formula; case; method; remark; removal energy (at the easiest site found, with any ligands taken from the surface) [eV]
hydroxylated MgO (111) facet (initially 13.1 bridging OH/nm²) at a surface uptake of 2.2 HCl/nm²; removal of one surface atom as H2O(g), lateral cell area of 0.92 nm²; rev-vdW-DF2//r²SCAN+rVV10; "not checked against measurements; an upper bound"; 0.87